DFT results

wurtzite Al₀.₇₅Y₀.₂₅N(0001) film sandwiched between two W(110) electrodes under short-circuit boundary conditions, 8 cation planes thick, ordered alloy with zigzag chains of the rarer cation, bcc W strained to fit the film, single domain, planes counted from the interface that the polarization points away from by r2SCAN+rVV10 (remark: not checked against measurements; the electrode is strained by up to 5.4%; an interface reacted) → mean net Bader charge on the cations of cation layer 1 2.25 e, mean net Bader charge on the cations of cation layer 2 2.28 e, mean net Bader charge on the cations of cation layer 3 2.28 e, mean net Bader charge on the cations of cation layer 4 2.28 e, mean net Bader charge on the cations of cation layer 5 2.28 e, mean net Bader charge on the cations of cation layer 6 2.28 e
shorted capacitor of wurtzite Al0.67Sc0.33N (0001) on Pt(111) and under W-ended WN(0001), 8 cation planes thick, ordered alloy with zigzag chains of the rarer cation, fcc Pt and NiAs-type WN strained to fit the film, abrupt single-domain model, polarized toward the top interface, planes counted from the interface that the polarization points away from by r2SCAN+rVV10 (remark: not checked against measurements) → mean net Bader charge on the cations of cation layer 1 2.23 e, mean net Bader charge on the cations of cation layer 2 2.23 e, mean net Bader charge on the cations of cation layer 3 2.23 e, mean net Bader charge on the cations of cation layer 4 2.23 e, mean net Bader charge on the cations of cation layer 5 2.23 e, mean net Bader charge on the cations of cation layer 6 2.23 e
shorted FeCAP made of (111)-oriented Pca21 Hf₀.₅Zr₀.₅O₂ and Ru(0001) electrodes, 6 cation planes thick, ordered alloy, hcp Ru strained to fit the film, abrupt single-domain model, polarization counted from cubic fluorite, with V in place of all the outermost cations and 1/2 O added for each outermost cation at its top interface, polarized toward the top interface, planes counted from the interface that the polarization points away from by r2SCAN+rVV10 (remark: not checked against measurements; the film became distorted at an interface) → mean net Bader charge on the cations of cation layer 1 2.58 e, mean net Bader charge on the cations of cation layer 2 2.67 e, mean net Bader charge on the cations of cation layer 3 2.67 e, mean net Bader charge on the cations of cation layer 4 2.67 e, mean net Bader charge on the cations of cation layer 5 2.67 e, mean net Bader charge on the cations of cation layer 6 2.10 e
shorted FeCAP made of (001)-oriented Pca21 Hf₀.₅Zr₀.₅O₂ and Mo(110) electrodes, 8 cation planes thick, ordered alloy, bcc Mo strained to fit the film, abrupt single-domain model, polarization counted from cubic fluorite, with Zn in place of all the outermost cations and 1 O removed for each outermost cation at its top interface, polarized toward the top interface, planes counted from the interface that the polarization points away from by r2SCAN+rVV10 (remark: not checked against measurements; the film became distorted at an interface) → mean net Bader charge on the cations of cation layer 1 2.45 e, mean net Bader charge on the cations of cation layer 2 2.67 e, mean net Bader charge on the cations of cation layer 3 2.68 e, mean net Bader charge on the cations of cation layer 4 2.68 e, mean net Bader charge on the cations of cation layer 5 2.68 e, mean net Bader charge on the cations of cation layer 6 2.67 e